TiSi [Pnma, No. 62], P hopping between interstitial positions, at the highest-energy transition state for diffusion along [010], P coordinated by 2 Ti and 2 Si by r2SCAN → lower P vibrational frequency ħω normal to the jump path in a rigid host lattice 41 meV, higher P vibrational frequency ħω normal to the jump path in a rigid host lattice 75 meV